Calculations on Ti4VSe8 (C2/m) with DFT-PBEsol yield a mean distance from the V site to its 6 nearest neighbours of 2.498 Å.
Calculations on CrV3P4 (Pm) with DFT-PBEsol yield a mean distance from the V site to its 6 nearest neighbours of 2.400 Å.
Calculations on VPt3S8 (C2/m) with rVV10 yield a mean distance from the V site to its 6 nearest neighbours of 2.425 Å.
With rev-vdW-DF2, we obtain for VSn3S2Se6 (P2/m) a mean distance from the V site to its 6 nearest neighbours of 2.541 Å.
Calculations on VPtS3Se (Pm) with r²SCAN+rVV10 yield a mean distance from the V site to its 6 nearest neighbours of 2.415 Å.